Computed values

| crystal | space group | system | theory | remark | result | experiment |
|---|---|---|---|---|---|---|
| TaNbO5 | Cm | - | HSE06@PBE | - | calculated smallest direct gap 4.802 eV | - |
| Sb2Te3 (antimony telluride) | - | two-dimensional (2D) nanosheet | PBE | - | mean electron mass 0.11 electron masses | - |
| CNNbTa | Pm | - | r2SCAN+rVV10 | - | density of states within about 0.2 eV of the Fermi level 0.515 states/eV per atom | - |
| Hf2LaNaO6 | P4/mmm | - | PBE | - | energy of formation -3.3 eV per atom | - |
| MoN2Ti | P-6m2 | at p = 4 GPa | PBEsol | - | mean Fermi velocity 2.733 10⁵ m/s | - |
| Co2CuTa | P4/mmm | - | SevenNet-0 (machine-learned potential) | - | energy of formation -0.1 eV per atom | - |
| rhombohedral bismuth ferrite | - | - | mBJ | - | largest spin moment on one atom 4.012 μB | ordered moment 3.7 μB (perovskite, for Fe, neutron diffraction) |
| Hf2WMo3N6 | P3m1 | -1.6% uniaxial strain along [0001] | r²SCAN | - | lattice constant a 2.941 Å; lattice constant c 16.90 Å; density 11.97 g/cm³; mean distance to the nearest neighbour 2.197 Å; shortest distance from W to its first shell of neighbours 2.180 Å; longest distance from W to its first shell of neighbours 2.205 Å | - |
| ordered Sn0.125Si0.875 | P-43m | uniaxial [110] strain of +1% | GFN1-xTB (tight binding) | without LO-TO splitting | top optical phonon 440 cm⁻¹ | - |
| YAlO3 (yttrium orthoaluminate) | Imma | - | LDA | doubtful | hole mass (harmonic mean over directions) 0.998 m_e | - |
| Zn4S3Se | P3m1 | +2% uniaxial strain along [0001] | HSE06@PBE | - | calculated band gap 2.8 eV | - |
| CdS4Sn3 | P4mm | at p = 4 GPa | LDA | - | density of states within about 0.2 eV of the Fermi level 0.262 states/eV per atom | - |